DFT results

Calculations on VRhAuZn in I4̄m2 with PET-OMat-S (machine-learned potential) yield a volume of 14.8 A^3/atom.

With DFT (r2SCAN), we obtain for Mg2PdH4 in I4/mmm an electronic DOS in a window of about ±0.2 eV centered on the Fermi energy of 0.108 states/eV per atom, a Hill shear modulus of 39.57 GPa, an aggregate Young's modulus Y (VRH) of 101.0 GPa, an elastic tensor component C11 of 120.2 GPa, an elastic tensor component C12 of 72.10 GPa and an elastic tensor component C13 of 26.99 GPa.

Calculations on RbZnSeH in R3̄m with DFT (r2SCAN) yield a CBM effective mass of 0.21 m_0.

Calculations on In₅GaAl₂N₄P₄ in Pm with hybrid DFT (HSE06) yield a computed VBM–CBM gap of 0.00 eV.